Compound, Symmetry, Theory, Density of states within about 0.2 eV of the Fermi level [states/eV per atom], Shear modulus (Hill average) [GPa], Young's modulus (Hill average) [GPa], Elastic constant C11 [GPa], Elastic constant C12 [GPa], Elastic constant C13 [GPa]
Y3CuZn2, P-3m1, GGA-PBEsol, 1.035, 34.39, 88.69, 120.0, 47.99, 42.72